* monoclinic Nb$_9$Bi$_2$S$_{16}$ [Cm], dopant pair: middle: rMS-RPBEl (remark: doubtful: it includes the strain energy of another functional's geometry) pair binding energy (negative = bound) 0.219 eV
* Ca2Zn3Al [P63/mmc]: PET-OMat-S (machine-learned potential) mean atomic volume 20.4 Å^3/atom
* trigonal Ti$_2$NbAl$_3$ [P-3m1], (10-10) surface, 7.8 Å thick film: v2-sregTM WF 4.16 eV
* monoclinic Ga$_8$Te$_3$Se$_3$S$_2$ [Cm], neutral v$_\text{Ga}$ defect (site 8 of 8), vs. pure elements, 32 atoms/cell: HSE06+D3(BJ) (remark: doubtful: it includes the strain energy of another functional's geometry) defect formation energy 2.93 eV